{"compound": "bare Rh(111)", "system": "surface Rh atom (bonded to 9 Rh, and to Si of the adsorbate; level with the adsorbate-free surface's top heavy atom; one of 2 alike) beside reacted SiMe3Cl (split into C2H6Si (on Rh), CH3 (on Rh) and Cl (on Rh)), coverage 1.01 per nm²", "method": "PBEsol ΔSCF on r2SCAN+rVV10 geometries", "remark": "its lab check passed, but had no case like this; other products may be lower", "Rh 3d5/2 core-level binding energy (CLBE, Fermi-level reference, aligned to one measured peak) [eV]": 306.78, "binding energy offset of the rhodium 3d5/2 photoemission peak from the substrate's own peak [eV]": -0.44}